When the Pb_{Si} defect in β-N4Si3 (charge -1, spin 1/2, about Cs symmetry, nucleus: Si with 4 N at 1.66 to 1.76 Å, 3.22 Å from the atom with the most spin, mean of 2 alike) is calculated with PBEsol on HSE06 geometries (remark: this charge is never the stable one; the isotropic part lacks core polarization), the ²⁹Si Fermi contact term is 3.19 MHz and the anisotropic HF interaction constant b for ²⁹Si (defined by A∥ = a + 2b) is -1.26 MHz.